First-principles data

OsWTa2 in Fm-3m, cubic by r²SCAN, from the Fermi surface => mean plasma frequency 3.75 eV
MoO2F in P4/mmm by r²SCAN+rVV10, from the Fermi surface => mean plasma frequency 4.49 eV
Y5Pd2Bi in I4/mcm by r²SCAN, from the Fermi surface => mean plasma frequency 1.85 eV
Ga2Pt2Lu in P-3m1, trigonal by r²SCAN, from the Fermi surface => mean plasma frequency 5.25 eV
ε-SnAg3 by r²SCAN+rVV10, from the Fermi surface => mean plasma frequency 6.56 eV
Zn2Pt4Ca2Sr3P6 in P-3m1, trigonal by r²SCAN, from the Fermi surface => mean plasma frequency 4.40 eV
Sn2Sb in P-3m1, trigonal by r²SCAN+rVV10, from the Fermi surface => mean plasma frequency 8.88 eV
ScDy4S7 in C2/m, monoclinic by r²SCAN+rVV10, from the Fermi surface => mean plasma frequency 2.20 eV
Ni2SrGe in P6_3/mmc, hexagonal by r²SCAN, from the Fermi surface => mean plasma frequency 5.25 eV
NbW3 in Fm-3m by r²SCAN, from the Fermi surface => mean plasma frequency 7.03 eV
δ-dinickel silicide by r²SCAN, from the Fermi surface => mean plasma frequency 4.38 eV [observed: plasma energy = 2.4 eV (optical)]
InGeF6 in R-3, rhombohedral by r²SCAN+rVV10, from the Fermi surface => mean plasma frequency 0.83 eV